DFT results

| crystal | symmetry | case | method | remark | result |
|---|---|---|---|---|---|
| the aqueous cleavage of the Ga-O bond of Ga(OH)2(H2O)-OGa(OH)2(H2O) (a cluster model of Ga2O3) by HF with H3O⁺ | - | 3 further explicit waters, etchant at 1 mol/L, its parts already together, a path on which the metal first binds the new group | ωB97M-V/SMD//B3LYP-D4 | this method missed its lab check; includes the metal's uptake of water; the metal may hold too few waters; forms with a further bridge, which can be much lower, were left out | Gibbs free energy of the reactant complex relative to the separated reactants at 25 °C -57.0 kJ mol⁻¹; ΔG_TS1 relative to the sum of the isolated reactants (Ga–F bond making, T = 25 °C) -39.6 kJ mol⁻¹; product-complex free energy at 25 °C, referenced to the free reactants -71.3 kJ mol⁻¹ |
| wurtzite AlN | P63mc | Hf on Al's site next to interstitial N, charge +1, spin 1/2, about C1 symmetry, nucleus: Al with 4 N at 1.86 to 1.93 Å, 2.35 Å from the atom with the most spin | r2SCAN on HSE06 geometries | - | ²⁷Al quadrupolar coupling constant 12.2 MHz; Voronoi atomic spin population ρ 0.018 electrons |
| amorphous SiO2 with 4.1 OH per nm² | - | O atom (in C2H5OSb; bonded to C and Sb) of the adsorbed product of the step O-H* + O-Sb(OEt)2* → (O)2Sb(OEt)* + EtOH (earlier: Sb(OEt)3 binds at O-H and loses OEt as EtOH), coverage 0.69 per nm² | HSE06 ΔSCF on r2SCAN+rVV10 geometries | not checked against measurements; one small patch, and a learned potential made the glass; the surface is metastable, as it has a lower form; the product may have lower forms; less sure, as electrons probably drifted into a level that the hole pulls down | core-level O 1s binding-energy shift (relative to O bonded to C and Sb in gaseous Sb(OEt)3) 0.07 eV |
| 4H-SiC | P63mc | N on C's site next to Ti on Si's site, 4H polytype, charge 0, spin 1/2, on the hexagonal site of C and the quasi-cubic site of Si, about Cs symmetry, nucleus: N with 3 Si at 1.83 Å and 1 Ti at 2.11 Å, part of the defect, 2.11 Å from the atom with the most spin | hybrid DFT (HSE06) | - | ¹⁴N HFC principal value A_ii (lowest in magnitude) -0.50 MHz; ¹⁴N principal hyperfine coupling constant (middle by magnitude) -2.80 MHz; principal ¹⁴N hyperfine coupling constant of largest magnitude -2.95 MHz; part of the ¹⁴N hyperfine constant a_iso due to core-electron spin polarization -0.01 MHz |